Simulation summary

We ran HSE on Br₂S (space group I-42d) and found that its theoretical smallest valence-to-conduction band separation at the same k-point is 2.87 eV.

We ran LAK on MgP₄ (space group P4₁2₁2) and found that its E_form is -0.4 eV atom⁻¹.

We ran HSE on BrInSe (space group R3m) and found that its theoretical smallest valence-to-conduction band separation at the same k-point is 2.55 eV.

When OV (space group Cmcm) is calculated with r2SCAN+U, the largest site-resolved magnetic moment is 2.15 μB, the μ_0M_s is 0.00 T and the lowest energy among non-FM spin configurations, referenced to FM is -423 meV per magnetic atom.

We ran r2SCAN+rVV10 on O₇P₂Th (space group C2/c) and found that its net magnetic moment μ is 0.0 μB per atom.

When Ba4CeMn3O12 (space group R-3m) is calculated with GGA-PBE, the E_form is -2.5 eV atom⁻¹.

We ran r²SCAN on Ba₂NaO₄Sc (space group P4/mmm) and found that its atomic volume is 19 Å^3/atom.

When LiO₄VY (space group P4/nmm) is calculated with r2SCAN+U, the E_form is -2.9 eV atom⁻¹.

When O₇Pb₃Rb₂ (space group C2/m) is calculated with HSE, the theoretical smallest valence-to-conduction band separation at the same k-point is 1.45 eV.

We ran r²SCAN on BNTa₃ (space group Pnma) and found that its density ρ is 15.07 g/cm3, its energy relative to competing phases is 34 meV/atom, its cohesive energy of the solid is 7.91 eV atom⁻¹ and its Fermi-level density of states is 0.36 per eV per atom.

When KMgP (space group P6₃/mmc) is calculated with LAK, the net magnetic moment μ is 0.0 μB per atom.

We ran HSE on B₂Cl₂MgTe₂ (space group P3m1) and found that its theoretical smallest valence-to-conduction band separation at the same k-point is 3.12 eV.

We ran r²SCAN on AgGe₂SbTe₄ (space group R-3m) and found that its net magnetic moment μ is 0.0 μB per atom.

When Fe₃Rh₂Ru (space group P-3m1) is calculated with r²SCAN, the atomic volume is 13 Å^3/atom.

When zinc-blende InSb (space group F-43m) is calculated with HSE06, on r2SCAN+rVV10's cells, the pressure coefficient of the HSE06 band gap is 146.3 meV per GPa.

We ran r2SCAN+rVV10 on TaTe₄W (space group C2/m) and found that its atomic volume is 26 Å^3/atom.